Computed values

We ran PBE on Hf2WSiO8 in I-4m2 and found that its volume is 12 Å³ per atom.
When Cd₂TiSnO₆ in R3, #146 (ε_biax = -1% in the (0001) plane) is calculated with PET-OMAD-S (machine-learned potential), the energy relative to the unstrained cell is 2.295 meV/atom and the mean in-plane stress, positive in tension is -2.962 GPa.
We ran r2SCAN on YTiAl₂O₆ in I4̄2m, #121 and found that its net moment is 0.1 μB per atom.
When NiSnS₃ in R3m, #160 is calculated with LDA, the density of states within about 0.2 eV of the Fermi level is 0.498 states/eV per atom.